Computed values

When a neutral S vacancy in monoclinic ordered MgS0.25Se0.75 in #6 (32-atom cell, from the pure elements) is calculated with DFT (LDA) (remark: doubtful: it includes the strain energy of another functional's geometry), the defect formation energy is 4.29 eV.
When a neutral Ni vacancy (site 1 of 2) in PtPd2Ni3Si3 in Amm2 (36-atom cell, from the pure elements) is calculated with MACE-MPA-0 (machine-learned potential), the defect formation energy is 1.16 eV.
When a neutral Cs vacancy in cubic Cs2SiF6 (cesium hexafluorosilicate) in #225 (36-atom cell, from the pure elements) is calculated with DFT-PBEsol, the defect formation energy is 7.10 eV.
When a neutral Ba vacancy in tetragonal Ba2ZrNbO6 in #123 (30-atom cell, from the pure elements) is calculated with PW91 (remark: doubtful: it includes the strain energy of another functional's geometry), the defect formation energy is 3.00 eV.
When a neutral native O interstitial in ferroelectric lithium niobate (40-atom cell, from the pure elements) is calculated with MACE-MPA-0 (machine-learned potential), the defect formation energy is 1.39 eV.
We ran PET-OMAD-S (machine-learned potential) on a neutral Al vacancy in rhombohedral AlCu in #166 (32-atom cell, Al-rich) and found that its defect formation energy is 1.28 eV.
When a neutral O vacancy (next to 1 Ta) in tetragonal ordered KTa0.5Nb0.5O3 in #99 (30-atom cell, from the pure elements) is calculated with SevenNet-l3i5 (machine-learned potential), the defect formation energy is 5.25 eV.
We ran BLYP on a neutral Ge-on-Si antisite in Si2GeSn in P-4m2 (32-atom cell, from the pure elements) (remark: doubtful: it includes the strain energy of another functional's geometry) and found that its defect formation energy is -0.03 eV.
We ran DFT (LDA) on neutral Te on the Ge site in trigonal Ge2As2Te5 in #164 (36-atom cell, from the pure elements) (remark: doubtful: it includes the strain energy of another functional's geometry) and found that its defect formation energy is 0.67 eV.
We ran PET-OMat-S+D3(BJ) (machine-learned potential) on a neutral Cd vacancy (site 1 of 5) in Cd5S3Se2 in Cm (30-atom cell, from the pure elements) and found that its defect formation energy is 3.65 eV.
When a neutral Zr vacancy (site 2 of 2) in Zr3NbC4 in R-3m (32-atom cell, from the pure elements) is calculated with PET-OMAD-S (machine-learned potential), the defect formation energy is 9.34 eV.
We ran AM05 on neutral In on the Sc site (site 3 of 3) in orthorhombic ordered Sc0.5In0.5N in #25 (24-atom cell, from the pure elements) (remark: doubtful: it includes the strain energy of another functional's geometry) and found that its defect formation energy is 4.07 eV.
When a neutral Pb vacancy (site 3 of 5) in triclinic Pb5CdS5Te in #1 (24-atom cell, from the pure elements) is calculated with DFT-PBE, the defect formation energy is 2.74 eV.
We ran DFT-PBEsol on a neutral Zr interstitial in β-ZrSi in Cmcm (24-atom cell, Si-rich) and found that its defect formation energy is 9.21 eV.
When a neutral C interstitial in cubic SrRh2 in #227 (24-atom cell, Sr-rich) is calculated with r²SCAN+rVV10 (remark: doubtful: it includes the strain energy of another functional's geometry), the defect formation energy is -0.68 eV.
We ran SevenNet-l3i5 (machine-learned potential) on a neutral N vacancy (site 7 of 8) in SiGe5N8 in Pm (28-atom cell, from the pure elements) and found that its defect formation energy is 2.51 eV.